- Ag6Al (R-3): r²SCAN EFG tensor eigenvalue Vzz for Ag 0.88 ×10²¹ V/m², asymmetry parameter of the electric field gradient at Ag 0.51, EFG tensor eigenvalue Vzz for Al -0.11 ×10²¹ V/m², asymmetry parameter of the electric field gradient at Al 0.00, magnitude of CQ(Al) 0.377 MHz, highest NQR transition frequency for Al 0.113 MHz
- Cr2MnB2 (P4/mbm): r²SCAN EFG tensor eigenvalue Vzz for Cr 1.15 ×10²¹ V/m², asymmetry parameter of the electric field gradient at Cr 0.80, magnitude of CQ(Cr) 4.17 MHz, highest NQR transition frequency for Cr 2.30 MHz, EFG tensor eigenvalue Vzz for Mn 1.07 ×10²¹ V/m², asymmetry parameter of the electric field gradient at Mn 0.72
- La3SbSe6 (Cmc21): r²SCAN+rVV10 EFG tensor eigenvalue Vzz for Sb -6.23 ×10²¹ V/m², asymmetry parameter of the electric field gradient at Sb 0.46, magnitude of CQ(Sb) 81.8 MHz, highest NQR transition frequency for Sb 23.6 MHz
- Cs2TlCa2Cl7 (I4/mmm): r²SCAN+rVV10 EFG tensor eigenvalue Vzz for Ca -0.42 ×10²¹ V/m², asymmetry parameter of the electric field gradient at Ca 0.00, magnitude of CQ(Ca) 0.414 MHz, highest NQR transition frequency for Ca 0.089 MHz
- Sc4Co2Ag (R-3m): r²SCAN EFG tensor eigenvalue Vzz for Co 1.25 ×10²¹ V/m², asymmetry parameter of the electric field gradient at Co 0.08, magnitude of CQ(Co) 12.7 MHz, highest NQR transition frequency for Co 2.71 MHz, EFG tensor eigenvalue Vzz for Ag -0.49 ×10²¹ V/m², asymmetry parameter of the electric field gradient at Ag 0.34
- YZrW4 (F-43m): r²SCAN EFG tensor eigenvalue Vzz for Y 0.00 ×10²¹ V/m², EFG tensor eigenvalue Vzz for Zr 0.00 ×10²¹ V/m², EFG tensor eigenvalue Vzz for W -15.3 ×10²¹ V/m², asymmetry parameter of the electric field gradient at W 0.00
- K3CrS4 (Fmm2): r²SCAN+rVV10 EFG tensor eigenvalue Vzz for Cr -1.79 ×10²¹ V/m², asymmetry parameter of the electric field gradient at Cr 0.12, magnitude of CQ(Cr) 6.51 MHz, highest NQR transition frequency for Cr 3.26 MHz
- PtRh2Te6 (P-31m): r²SCAN+rVV10 EFG tensor eigenvalue Vzz for Rh 3.06 ×10²¹ V/m², asymmetry parameter of the electric field gradient at Rh 0.00, EFG tensor eigenvalue Vzz for Te 14.4 ×10²¹ V/m², asymmetry parameter of the electric field gradient at Te 0.56
- V5P2N (Pbam): r²SCAN EFG tensor eigenvalue Vzz for P 2.27 ×10²¹ V/m², asymmetry parameter of the electric field gradient at P 0.68, EFG tensor eigenvalue Vzz for N -1.42 ×10²¹ V/m², asymmetry parameter of the electric field gradient at N 0.57, magnitude of CQ(N) 0.702 MHz, highest NQR transition frequency for N 0.626 MHz
- FeGeF6 (P-1): r²SCAN+U EFG tensor eigenvalue Vzz for Fe 20.5 ×10²¹ V/m², asymmetry parameter of the electric field gradient at Fe 0.08, EFG tensor eigenvalue Vzz for Ge 1.78 ×10²¹ V/m², asymmetry parameter of the electric field gradient at Ge 0.58, magnitude of CQ(Ge) 8.43 MHz, highest NQR transition frequency for Ge 1.37 MHz
- LaYPd4Sn2 (R-3m): r²SCAN EFG tensor eigenvalue Vzz for Sn 12.6 ×10²¹ V/m², asymmetry parameter of the electric field gradient at Sn 0.00
- CaBr2·2H2O (C2/m): r²SCAN+rVV10 EFG tensor eigenvalue Vzz for Ca -3.88 ×10²¹ V/m², asymmetry parameter of the electric field gradient at Ca 0.11, magnitude of CQ(Ca) 3.83 MHz, highest NQR transition frequency for Ca 0.820 MHz, EFG tensor eigenvalue Vzz for O -15.0 ×10²¹ V/m², asymmetry parameter of the electric field gradient at O 0.74
- La2Pt4In5 (Fmmm): r²SCAN EFG tensor eigenvalue Vzz for La 15.0 ×10²¹ V/m², asymmetry parameter of the electric field gradient at La 0.62, magnitude of CQ(La) 74.9 MHz, highest NQR transition frequency for La 15.4 MHz
- C24H24O2S6 (P-1): r²SCAN+rVV10 EFG tensor eigenvalue Vzz for O -14.5 ×10²¹ V/m², asymmetry parameter of the electric field gradient at O 0.03, magnitude of CQ(O) 8.99 MHz, highest NQR transition frequency for O 2.70 MHz
- SrIrAs (P213): r²SCAN EFG tensor eigenvalue Vzz for Sr -0.26 ×10²¹ V/m², asymmetry parameter of the electric field gradient at Sr 0.00, magnitude of CQ(Sr) 1.88 MHz, highest NQR transition frequency for Sr 0.314 MHz, EFG tensor eigenvalue Vzz for As 6.77 ×10²¹ V/m², asymmetry parameter of the electric field gradient at As 0.00
- C11H8N2OPbS (P-1): r²SCAN+rVV10 EFG tensor eigenvalue Vzz for Pb -25.6 ×10²¹ V/m², asymmetry parameter of the electric field gradient at Pb 0.08, EFG tensor eigenvalue Vzz for O 12.5 ×10²¹ V/m², asymmetry parameter of the electric field gradient at O 0.34, magnitude of CQ(O) 7.72 MHz, highest NQR transition frequency for O 2.27 MHz